DFT results

According to HSE06, a Si vacancy with added H near the interface of SiO2 on the polar faces of 4H-SiC (3.2 Å into the 4H-SiC from interface 1, the Si face, (0001), of 4H-SiC against SiO2) (remark: one site in one model; a metastable level; the defect moves or rebonds away from this site; a broken-symmetry spin state; this method missed its lab check) has a transition level above valence band of 4H-SiC (+1/0) of 1.59 eV.